First-principles data

According to HSE06 hybrid DFT, a (0001)-oriented rhombohedral TlPrTe₂ surface (R3̄m) (top layer half a layer of Tl, then Te, from the bulk band edges) (remark: 4f levels left out) has an electron affinity χ of 2.71 eV.

At the r2SCAN with HSE06 band edges level, Zr on La's site in La3Cu3Sb4 (I-43d) shows a trap level Et − Ev (0/1+) of 0.53 eV and a trap depth Ec − Et (0/1+) of 0.01 eV.